crystal & space group & case & method & remark & result & experiment \\
\hline
orthorhombic FeCoNi2 intermetallic & Pmma & +1.6% biaxial strain in the (001) plane & PBEsol & - & density of states within about 0.2 eV of the Fermi level 0.740 states/eV per atom; spin polarisation near the Fermi level -54.94 %; largest spin moment on one atom 2.712 μB; mean in-plane stress, positive in tension 6.857 GPa & - \\
cubic perovskite SrNbO3 & Pm-3m & - & WC & doubtful & density of states within about 0.2 eV of the Fermi level 0.248 states/eV per atom & - \\
LuYOsMg & F-43m & - & PBEsol & - & density of states within about 0.2 eV of the Fermi level 0.593 states/eV per atom; mean Fermi velocity 4.616 10⁵ m/s & - \\
orthorhombic gold tin antimonide AuSn8Sb & C222 & at 4 GPa & PBE & doubtful & density of states within about 0.2 eV of the Fermi level 0.525 states/eV per atom & - \\
B2 YMg & Pm-3m & - & PBEsol & - & density of states within about 0.2 eV of the Fermi level 1.239 states/eV per atom; mean Fermi velocity 2.919 10⁵ m/s; melting point 1096 K & melting point = 934 °C (incongruent (peritectic decomposition)) \\
WMoRuCo & Pmmm & - & TPSS & - & density of states within about 0.2 eV of the Fermi level 0.800 states/eV per atom; mean Fermi velocity 5.341 10⁵ m/s & - \\
cubic PtAu4 intermetallic & Im-3m & on the lattice of PtHg4 & RPBE & doubtful & density of states within about 0.2 eV of the Fermi level 0.511 states/eV per atom & - \\
tetragonal Pt2CuIn intermetallic & P4/mmm & - & TPSS & - & density of states within about 0.2 eV of the Fermi level 0.260 states/eV per atom; mean Fermi velocity 6.282 10⁵ m/s & - \\